First-principles data

crystal	space group	system	functional	remark	result
orthorhombic Ga2 Ge3 N8 Zn3	Cmm2	bismuth-for-germanium substitution (site 2 of 2), 1 of 6 replaced	r2SCAN	-	density of states within about 0.4 eV of the Fermi level 0.087 states/eV per atom
hexagonal As1 Au2 Ba2 Sn1	P-6m2	-	HSE06	doubtful	density of states within about 0.4 eV of the Fermi level 0.373 states/eV per atom
monoclinic Ir1 Ni2 Pt7	Cm	-	SOGGA	doubtful: the average over energy may be far from the value at the Fermi level itself, and can even change the other way	density of states within about 0.4 eV of the Fermi level 1.488 states/eV per atom
monoclinic Au2 Sn1 Sr2	C2/m	-	HSE06	-	density of states within about 0.4 eV of the Fermi level 0.228 states/eV per atom
Ti2Cr2AlC3 MAX phase	-	-	LAK	-	density of states within about 0.4 eV of the Fermi level 0.324 states/eV per atom; spin polarisation near the Fermi level 33.49 %; largest spin moment on one atom 2.325 μB
trigonal In3 O2 Ti9	P-3m1	neutral indium-on-titanium antisite defect (13-fold site), 28-site supercell	PBEsol	-	density of states within about 0.4 eV of the Fermi level 0.995 states/eV per atom
α-Ta2C	-	rhodium-for-tantalum substitution, 1 of 18 replaced	HSE06	-	density of states within about 0.4 eV of the Fermi level 0.238 states/eV per atom
tetragonal Al5 Ru1 W2	P4/mmm	-	r2SCAN+SOC	-	density of states within about 0.4 eV of the Fermi level 0.529 states/eV per atom
rhombohedral Al1 C1 Ti3	R-3m	rhenium-for-aluminum substitution, 1 of 7 replaced	MN15-L	-	density of states within about 0.4 eV of the Fermi level 0.514 states/eV per atom
tetragonal Ga5 Rh1 Sc1	P4/mmm	gold-for-rhodium substitution, 1 of 4 replaced	OFR2	-	density of states within about 0.4 eV of the Fermi level 0.317 states/eV per atom
triclinic Mg2 Pd8 Pt3	P-1	neutral missing palladium atom (next to 2 Mg, 8 Pd and 2 Pt), 26-site supercell	PBEsol	-	density of states within about 0.4 eV of the Fermi level 1.024 states/eV per atom
Ta2Nb2V3C7	R-3m	-	r2SCAN+SOC	-	density of states within about 0.4 eV of the Fermi level 0.454 states/eV per atom
hexagonal Co7 Rh3	P-6m2	-	r2SCAN	-	density of states within about 0.4 eV of the Fermi level 0.838 states/eV per atom; spin polarisation near the Fermi level -51.17 %; largest spin moment on one atom 1.953 μB
Au5Sn	R32	-	LDA	-	density of states within about 0.4 eV of the Fermi level 0.273 states/eV per atom
hexagonal As1 C2 Ti3	P6_3/mmc	neutral missing carbon atom, 48-site supercell	r2SCAN	-	density of states within about 0.4 eV of the Fermi level 0.436 states/eV per atom
A15 Nb3Ge	-	lithium-for-germanium substitution, 25% Li-doped	PBEsol	doubtful: the average over energy may be far from the value at the Fermi level itself, and can even change the other way	density of states within about 0.4 eV of the Fermi level 1.157 states/eV per atom
rhombohedral Au1 Ba3 Ca1	R-3m	-	HISS	-	density of states within about 0.4 eV of the Fermi level 1.104 states/eV per atom
trigonal S7 Se1 Sn3 Ta1	P3m1	neutral selenium-on-tin antisite defect (site 3 of 3), 36-site supercell	optB86b-vdW	-	density of states within about 0.4 eV of the Fermi level 0.226 states/eV per atom
C11b Cr2Al	-	-	LDA	doubtful: the average over energy may be far from the value at the Fermi level itself, and can even change the other way	density of states within about 0.4 eV of the Fermi level 0.800 states/eV per atom
Hf2Nb16C15	P1	far pair	r2SCAN	-	density of states within about 0.4 eV of the Fermi level 0.302 states/eV per atom
B2 MoW	Pm-3m	Pb substituting for Mo, 6.25% Pb	MS0	-	density of states within about 0.4 eV of the Fermi level 0.472 states/eV per atom
cubic Hf2 Ir1 Mn1	Fm-3m	neutral missing manganese atom, 32-site supercell	HSE06	-	density of states within about 0.4 eV of the Fermi level 0.170 states/eV per atom
monoclinic Cu2 La2 O5	C2/m	-	HSE06	-	density of states within about 0.4 eV of the Fermi level 0.163 states/eV per atom
cubic Fe1 Ni1 O6 Sr2	Fm-3m	-	OFR2	-	density of states within about 0.4 eV of the Fermi level 0.537 states/eV per atom; largest spin moment on one atom 2.604 μB
orthorhombic Mo1 S8 V1 W2	Imm2	neutral missing sulfur atom (site 4 of 4), 24-site supercell	N12	-	density of states within about 0.4 eV of the Fermi level 0.298 states/eV per atom; spin polarisation near the Fermi level -1.37 %; net spin moment of the cell 0.499 μB; largest spin moment on one atom 0.228 μB
trigonal Al1 Ge2 La1	P-3m1	-	HSEsol	-	density of states within about 0.4 eV of the Fermi level 0.284 states/eV per atom; shear modulus (Hill average) 35.39 GPa; Young's modulus (Hill average) 91.99 GPa; elastic constant C11 117.7 GPa; elastic constant C12 63.40 GPa; elastic constant C13 50.03 GPa
monoclinic Cu3 In4 Ni5	P2/m	-	HSE06	doubtful: it relaxed to a cell whose proportions differ from the given one's by over 8%	density of states within about 0.4 eV of the Fermi level 0.361 states/eV per atom
Ba2Au5Ag5	Pmmm	Ca substituting for Ba (next to 12 Ag and 6 Au), 1 in 4	LDA	-	density of states within about 0.4 eV of the Fermi level 0.366 states/eV per atom
rhombohedral Ca3 In1 Pt8	R3m	tin-for-indium substitution, 1 of 4 replaced	r2SCAN	-	density of states within about 0.4 eV of the Fermi level 0.461 states/eV per atom
tetragonal Al1 Co1 Ir1 Ti1	P4mm	-	SOGGA	-	density of states within about 0.4 eV of the Fermi level 0.787 states/eV per atom
cubic Ga12 Lu4 Ni1	Im-3m	zirconium-for-lutetium substitution, 1 of 8 replaced	HSE06	-	density of states within about 0.4 eV of the Fermi level 0.235 states/eV per atom
tetragonal Cr1 P1 Pd5	P4/mmm	neutral phosphorus-on-chromium antisite defect, 28-site supercell	r2SCAN+rVV10	-	density of states within about 0.4 eV of the Fermi level 0.526 states/eV per atom; spin polarisation near the Fermi level 58.67 %; net spin moment of the cell 11.68 μB; largest spin moment on one atom 3.658 μB